DFT results

DFT-r2SCAN predicts that a 2D slab of chromic chloride (remark: doubtful) has a theoretical band gap of 2.08 eV.
DFT-r2SCAN gives Al5 As2 P3 (space group Imm2) a theoretical band gap of 1.67 eV.